Compound & Symmetry & Theory & Total magnetization from a noncollinear calculation [μB per formula unit] \\
\hline
Fe$_4$MnCdO$_8$ & F$\bar{4}$3m, #216 & r²SCAN+U, by a search for non-collinear orders & 15.00 \\